DFT results

With r2SCAN, we obtain for orthorhombic La2PtAu3 [Pmm2] an absorption cross section per particle volume (C_abs/V) for a small sphere immersed in water, 400 to 700 nm of 19 μm²/μm³ and an absorption cross section per particle volume (C_abs/V) for a small sphere immersed in water, 700 to 1350 nm of 8.3 μm²/μm³.
Calculations on monoclinic ZnNiF5 [P2_1/c] with r2SCAN+U yield a hole effective mass perpendicular to the bc plane of 7.1 m0, an effective hole mass parallel to b of 12 m0 and an effective mass of holes in the c direction of 16 m0.